DFT results

| compound | symmetry | system | method | lattice thermal conductivity κL of an individual 100 nm crystallite along the a axis [W/(m K)] | κL along b in a single 100 nm grain [W/(m K)] | κL along c in a single 100 nm grain [W/(m K)] |
|---|---|---|---|---|---|---|
| Cu₂NiO₄ | C2/c | temperature: 300 K | r²SCAN+U | 5.0 | 5.3 | 5.0 |